Bi<sub>2</sub>AlGaO<sub>6</sub> (space group Cm) by DFT (LDA) → reciprocal of the direction-averaged inverse hole effective mass 0.853 m_e, highest phonon frequency at q = 0 for the cell used in the calculation 739.9 cm⁻¹